First-principles data

Crystal; Space group; Case; Theory; Volume [Å³/atom]
rhombohedral Ta₃Mo₂N₅; R3̄m; external pressure of 20 GPa; PBEsol; 10